DFT results

According to DFT (LDA), anatase TiO2:C (1 C_Ti per 8 f.u.) (stress-free, space group P1, the ideal anatase cell's axes a ≤ b) (remark: the same calculation in r2SCAN+rVV10 missed its lab check; the cell is polar, so this may be a frozen ferroelectric's response) has a soft-mode frequency ω_s in the a direction of 280 cm-1, a frequency of the soft mode polarized along b of 252 cm-1, a soft-mode frequency ω_s in the c direction of 280 cm-1, an a-axis soft-mode contribution normalized to the a-axis ionic dielectric constant of 0.19, a ratio of the soft-mode dielectric strength to the ionic permittivity along b of 0.13 and a relative weight of the soft mode in the phonon part of the permittivity (E ∥ c) of 0.12.

According to DD-PBE0, interstitial oxygen in amorphous indium zinc oxide (In:Zn = 1:3) (at a site where it rests at charge 0 as a peroxide ion, with O bonded to Zn at 1.94 Å, Zn at 2.08 Å, Zn at 2.15 Å, and O bonded to Zn at 1.99 Å, Zn at 2.14 Å, Zn at 2.29 Å, Fermi level at the conduction band minimum, against ½O2) (remark: a learned potential made the glass; not checked against measurements, and a related check on crystals missed; one site in one model; includes a lasting rearrangement of the glass) has a charged-state formation energy (q = -2) of -0.86 eV.

At the DFT-r2SCAN level, wz-Al0.67Sc0.33N with a cation-site B concentration of 8.33% ((0001) film, -3% biaxial strain, one Al28Sc16B4N48 SQS) (remark: the same calculation in r2SCAN+rVV10 missed its lab check) shows a kt² of 6.9 %.

According to rev-vdW-DF2//r2SCAN+rVV10, Br/Al(111) with 4.8 Br atoms nm⁻² adsorbed on the originally clean surface (0.83 nm² surface cell) (remark: a rebuilt layer, which a real surface needn't reach; r2SCAN+rVV10 missed its lab check on level shifts) has a WF of 5.15 eV and a change in work function from the unmodified surface of 0.91 eV.

At the HSE06 ΔSCF on r2SCAN+rVV10 geometries level, a surface Si atom (bonded to H and 3 Si; level with the surface's top heavy atom; one of 9 alike) of (111) face of silicon whose topmost atoms each carry a single hydrogen atom shows a Si 2p3/2 binding energy (referenced to the vacuum level, calibrated to one measured line) of 104.24 eV and a Si 2p3/2 CLS relative to the substrate component of 0.18 eV.

At the r2SCAN+rVV10 level, the etch step (*NH)3SiF + H(g) → (*NH)2SiF• + *NH2 (H• breaking the Si-N back bond, from the N side; NH in place of three of the site's O neighbours) on α-cristobalite SiO2(101) with 4.9 single silanols per nm² (1.63 nm² cell) (remark: not checked against measurements) shows a binding energy of the reactant on the surface before reaction (negative if bound) of -0.07 eV and a product energy with respect to the separated reactants of 0.20 eV.

According to r2SCAN+rVV10, a gain peak (mostly the scissor of NH2 bonded to Si) in the infrared difference spectrum (after less before, reacting groups only, field normal to the surface, 20 cm-1 line width) of the step N-HfCl3* + NH3 → N-HfCl2(NH2)* + HCl (earlier: HfCl4 binds at N-H and loses Cl as HCl) on β-Si3N4(0001) with 6.0 NH2 and 6.0 NH per nm² (1.5 nm² cell) (remark: such values missed their lab check in r2SCAN+rVV10; the product may have lower forms) has an ω_harm of 1598 cm-1.

According to DD-r2SCAN, Au at the Hf position in baddeleyite-type hafnium dioxide (total spin moment of 0 μB in the -1 charge state and 1 μB in the -2 charge state) has a (-1/-2) level relative to the valence band maximum of 3.73 eV and a (-1/-2) level's depth below the conduction band minimum of 2.85 eV.

According to transition-state theory on ωB97M-V//r2SCAN+rVV10, the reaction O-H* + MoO2Cl2 → O-MoO2Cl* + HCl at a full inhibitor layer of (dimethylamino)trimethylsilane (bound by SiMe3(NMe2) + H* → SiC3H9* + C2H7N; 3.0 per nm²), less one molecule per cell, on hydroxylated m-ZrO2(-111) with 4.5 × 10¹⁴ bridging OH/cm² (10 Pa gas pressure, 1.33 nm² cell) (remark: not checked against measurements; from a constrained structure, not a true saddle; the products lie above the transition state; with estimated vibrations) has a log10 of the net rate per site in s⁻¹ at 250 °C, ignoring competing reactions of 4.2, a log10 of the net rate per site in s⁻¹ at 400 °C, ignoring competing reactions of 4.2 and a log10 of the net rate per site in s⁻¹ at 550 °C, ignoring competing reactions of 4.1.

At the r2SCAN+rVV10//rev-vdW-DF2 level, the reaction MoH2Cp2* + H* → MoH2(Cp)* + CpH* on Mo(110) (remark: the same calculation in rev-vdW-DF2 missed its lab check; the saddle is only one stage's, and another may be higher; a lower minimum lies just before the saddle; DFT didn't follow the whole path; the top lies below the separated reactants or products) shows an activation barrier from reactants adsorbed at infinite separation of -0.38 eV.

According to ωB97X-D3(BJ), an intermediate of the gas-phase ligand exchange Ru(Me-amd)2(CO)2 + AlH3 → RuH(Me-amd)(CO)2 + AlH2(Me-amd) (singlet, with both the old and the new bonds; Me-amd: N,N'-dimethylacetamidinate) has an entropy difference ΔS vs. free reactants (298 K, 1 bar) of -185.4 J/(mol K), a r_Ru–Al (extra reactant–reactant bond) of 2.80 Å, a Mayer bond order of the extra ruthenium–aluminum bond connecting the two reactant fragments of 0.34 and a net Hirshfeld charge on the first reactant moiety of 0.18 e.

At the PW6B95-D3(BJ)//ωB97X-D3(BJ) level, AlH(CH3)2 + SiH2Cl2 → AlH(CH3)Cl + SiH2ClCH3 (gas-phase ligand exchange) (remark: not checked against measurements) shows a ΔH_r(T = 298 K) of -81.9 kJ mol⁻¹.